formula	symmetry	system	functional	remark	result
β-Ga2O3	C2/m	Fe on Ga's site next to Ge on Ga's site, in its lowest form at each charge	DD-r²SCAN	not checked against measurements	relaxation volume for q = +1, EF at the VBM 1.0 Å3; defect relaxation volume in charge state +1 at EF = E_CBM 8.2 Å3
rhombohedral LaAlO3	R-3c	Ca on La's site, in its lowest form at each charge	DFT (r2SCAN)	rough, as the host's stress is far from linear; not checked against measurements	relaxation volume for q = -1, EF at the VBM -2.2 Å3; defect relaxation volume in charge state -1 at EF = E_CBM -1.2 Å3; formation energy shift per percent of tensile biaxial (001) strain, q = -1, at EF = EV 47 meV/%; formation energy change per unit tensile strain under [100] uniaxial stress, q = -1, EF at the valence band maximum 11 meV/%
CuAu-I ordered InGaAs2	P-4m2	Zn on Ga's site, an ordered alloy, in its lowest form at each charge	hybrid DFT (HSE06)	not checked against measurements	relaxation volume for q = -1, EF at the VBM -0.6 Å3; defect relaxation volume in charge state -1 at EF = E_CBM -17.2 Å3; formation energy shift per percent of tensile biaxial (001) strain, q = -1, at EF = EV 29 meV/%; dE_f/dε under uniaxial stress ∥ [100] (tetragonal setting, tensile ε > 0, charge state -1, EF = E_VBM) 14 meV/%
alpha-quartz SiO2	P3221	C on Si's site next to interstitial Na, in its lowest form at each charge	hybrid DFT (HSE06)	not checked against measurements	relaxation volume for q = +1, EF at the VBM -29.3 Å3; defect relaxation volume in charge state +1 at EF = E_CBM -12.5 Å3; formation energy shift per percent of tensile biaxial (001) strain, q = +1, at EF = EV 81 meV/%; lowest slope of formation energy vs. tensile strain among defect orientations, uniaxial stress along [100], charge +1, Fermi level at the valence band maximum 8 meV/%; formation energy change per unit tensile strain under [100] uniaxial stress, highest value over orientations, q = +1, EF at the valence band maximum 79 meV/%